Computed values

Compound & Symmetry & Case & Method & Remark & Total hafnium spin population [electrons] & Total oxygen spin population [electrons] \\
\hline
orthorhombic hafnia & #29 & V_{Hf}-V_{O} pair, S = 1/2 center of charge -3 and roughly C1 symmetry, on the O site coordinated by 3 Hf at 2.10 Å on average & DD-PBE0 on HSE06 geometries & the electron may be partly the host's own & 0.63 & 0.37 \\